Formula	Space group	Case	Functional	Remark	Result
Ni2GeSi	Pmm2, orthorhombic	[001] axis strained uniaxially by +0.8%	DFT-PBEsol	-	atomic volume 12.1 Å³/atom
Sr2BiVO6	P4/mmm	-	MACE-MPA-0 (machine-learned potential)	not the ground state	lowest zone-center optical phonon frequency (negative if imaginary) -134.0 1/cm